When N2O at the mono-H-terminated Si(110) surface, one H per topmost Si (coverage 0.80 per nm², reacted: split into N2 (unbound) and O (on Si), 1 N-O bond opened) is calculated with rev-vdW-DF2//r2SCAN+rVV10 (remark: not checked against measurements; other products may be lower), the reaction energy for chemisorption from the gas, with reaction at the surface (negative = exothermic) is -3.69 eV.
When Cl2 on the 0.25 ML hcp-O (2×2) precovered Ru(0001) surface (coverage 0.99 per nm², reacted: split into 2 × Cl (on Ru), 1 Cl-Cl bond opened) is calculated with rev-vdW-DF2 (remark: not checked against measurements; other products may be lower), the reaction energy for chemisorption from the gas, with reaction at the surface (negative = exothermic) is -4.12 eV.
We ran HSE06-D3//r2SCAN+rVV10 on MoO2Cl2 on amorphous HfO2 bearing 6.7 nm⁻² F (coverage 0.84 per nm², reacted: split into MoO2Cl (on Hf and O) and Cl (on Hf), 1 Mo-Cl bond opened) (remark: not checked against measurements; one small patch, and a learned potential made the glass; the surface is metastable, as it has a lower form; other products may be lower) and found that its reaction energy for chemisorption from the gas, with reaction at the surface (negative = exothermic) is -1.72 eV.
We ran r2SCAN+rVV10 on AlMe3 adsorbed on bare α-Al2O3(0001) (coverage 0.73 per nm², reacted: split into AlCH3 (on O) and 2 × CH3 (on Al), 2 Al-C bonds opened) (remark: not checked against measurements; counts from the monomer, though the vapour can be largely dimers; other products may be lower) and found that its reaction energy for chemisorption from the gas, with reaction at the surface (negative = exothermic) is -4.42 eV.
We ran RPBE-D3//r2SCAN+rVV10 on C2H2 adsorbed on the α-cristobalite SiO2 (101) surface (4.9 single silanols nm⁻²) (coverage 0.61 per nm², reacted: C2H3O (with OH from the surface, on Si)) (remark: the same calculation in r2SCAN+rVV10 missed its lab check; other products may be lower) and found that its reaction energy for chemisorption from the gas, with reaction at the surface (negative = exothermic) is -0.68 eV.
When SiH4 on an initially clean TiO2(001) surface, anatase polymorph (coverage 0.78 per nm², reacted: split into SiH3 (on O) and H (on Ti), 1 Si-H bond opened) is calculated with HSE06-D3//r2SCAN+rVV10 (remark: not checked against measurements; the real surface's reconstruction is left out; other products may be lower), the reaction energy for chemisorption from the gas, with reaction at the surface (negative = exothermic) is -1.70 eV.
We ran ωB97M-V//r2SCAN+rVV10 on GeCl4 adsorbed on the hydrogen-terminated Si0.5Ge0.5(100) surface with a (2×1) dimer reconstruction and a single H on each dimer atom (coverage 0.82 per nm², reacted: split into GeCl3 (on Ge) and Cl (on Si), 1 Ge-Cl bond opened) (remark: not checked against measurements; one random arrangement of the alloy; other products may be lower) and found that its reaction energy for chemisorption from the gas, with reaction at the surface (negative = exothermic) is -1.09 eV.
We ran RPBE-D3//r2SCAN+rVV10 on SiH2I2 adsorbate on a hydroxylated monoclinic ZrO2(-111) surface with a bridging OH coverage of 4.5 per nm² (coverage 0.75 per nm², reacted: split into SiH2 (on O and Zr), I (on Zr) and I (unbound), 2 I-Si bonds opened) (remark: not checked against measurements; other products may be lower) and found that its reaction energy for chemisorption from the gas, with reaction at the surface (negative = exothermic) is -1.91 eV.